Computed values

formula  theory  work of separation [J m⁻²]  interface dipole [eV]
I-42d MgGeAs2(001) on F-43m InAs(100)  r²SCAN+rVV10  1.77  -0.03